When LaTaOF6 [P21] is calculated with DFT-r2SCAN, the density is 5.02 g/cm³, the energy above competing phases is 47 meV/atom and the cohesive energy is 6.08 eV/atom. When RbBa2AgHg2Se2S2F2 [Cm] is calculated with r2SCAN+rVV10, the density is 6.25 g/cm³ and the cohesive energy is 3.70 eV/atom. When Ba2NiPtO6 [R-3m] is calculated with r2SCAN+U, the density is 7.57 g/cm³, the energy above competing phases is 36 meV/atom and the states at Fermi level is 0.33 per eV per atom. We ran DFT-r2SCAN on Zr6O2N [P-31m] and found that its density is 6.87 g/cm³, its energy above competing phases is 13 meV/atom, its cohesive energy is 6.73 eV/atom and its states at Fermi level is 0.57 per eV per atom. We ran DFT-r2SCAN on AgCd2InSe4 [I-42m] and found that its density is 5.57 g/cm³, its energy above competing phases is 1 meV/atom and its cohesive energy is 2.84 eV/atom. When ScTiNiSi2 [C2/m] is calculated with DFT-r2SCAN, the density is 4.62 g/cm³, the energy above competing phases is 51 meV/atom, the cohesive energy is 5.36 eV/atom and the states at Fermi level is 0.64 per eV per atom. When CsSc2Si2Te2 [P-3m1] is calculated with DFT-r2SCAN, the density is 4.75 g/cm³, the cohesive energy is 4.17 eV/atom and the states at Fermi level is 0.204 per eV per atom. When InAlO3 [Pnma] is calculated with r2SCAN+rVV10, the density is 5.40 g/cm³, the energy above competing phases is 48 meV/atom and the cohesive energy is 5.58 eV/atom. We ran DFT-r2SCAN on CrGa4 [Im-3m] and found that its density is 6.26 g/cm³, its energy above competing phases is -49 meV/atom, its cohesive energy is 3.07 eV/atom and its states at Fermi level is 0.08 per eV per atom. When ZrSb3 [P21/m] is calculated with r2SCAN+D3, the density is 7.41 g/cm³, the energy above competing phases is 74 meV/atom and the states at Fermi level is 0.28 per eV per atom. When Cu16Hg8Si7PoTe32 [Cm] is calculated with HSEsol, the density is 6.62 g/cm³ and the energy above competing phases is 24 meV/atom. When Rb3Ca2F7 [I4/mmm] is calculated with r2SCAN+rVV10, the density is 3.53 g/cm³ and the cohesive energy is 4.71 eV/atom. When Rh2WO6 [P42/mnm] is calculated with r2SCAN+U, the density is 8.30 g/cm³ and the energy above competing phases is -3 meV/atom. We ran r2SCAN+rVV10 on Mg8MoCd7Sn15BAs32 [P1] and found that its density is 5.07 g/cm³, its energy above competing phases is 60 meV/atom, its cohesive energy is 3.15 eV/atom and its states at Fermi level is 0.00 per eV per atom. We ran DFT-r2SCAN on Ca6Zr7Tc(BO3)14 [R-3] and found that its density is 3.76 g/cm³, its energy above competing phases is 47 meV/atom and its cohesive energy is 6.84 eV/atom. When Na2BaCuGaSi3 [Pmn21] is calculated with DFT-r2SCAN, the density is 3.52 g/cm³, the energy above competing phases is 26 meV/atom and the cohesive energy is 3.36 eV/atom. When KCa4Hg2GaC16 [P-3m1] is calculated with r2SCAN+rVV10, the density is 3.91 g/cm³, the energy above competing phases is 63 meV/atom, the cohesive energy is 5.88 eV/atom and the states at Fermi level is 0.26 per eV per atom. We ran r2SCAN+rVV10 on Hg2GeSiP4 [I-42m] and found that its density is 6.02 g/cm³, its energy above competing phases is 91 meV/atom, its cohesive energy is 3.05 eV/atom and its states at Fermi level is 0.01 per eV per atom. When Heusler Ni2TiSn is calculated with DFT-r2SCAN, the density is 8.45 g/cm³, the energy above competing phases is 55 meV/atom, the cohesive energy is 4.74 eV/atom and the states at Fermi level is 0.58 per eV per atom. In the lab, it shows a density of 8.35 g/cm³ (AlCu2Mn type, powder, X-ray density). When RbK2PrV2O8 [P-3m1] is calculated with DFT-r2SCAN, the density is 3.59 g/cm³ and the energy above competing phases is 22 meV/atom. We ran DFT-r2SCAN on Nb2Si [I4/mcm] and found that its density is 7.26 g/cm³, its energy above competing phases is 25 meV/atom, its cohesive energy is 6.47 eV/atom and its states at Fermi level is 0.60 per eV per atom. We ran DFT-r2SCAN on ordered Ba0.5Sr0.5Ge [Pmmn] and found that its density is 4.98 g/cm³, its energy above competing phases is 2 meV/atom, its cohesive energy is 3.62 eV/atom and its states at Fermi level is 0.25 per eV per atom. We ran r2SCAN+rVV10 on Ba3NF3 [R-3] and found that its density is 5.05 g/cm³, its energy above competing phases is 90 meV/atom and its cohesive energy is 4.90 eV/atom. We ran DFT-r2SCAN on Ag2Nb3O7F3 [P21] and found that its density is 5.79 g/cm³ and its cohesive energy is 5.64 eV/atom.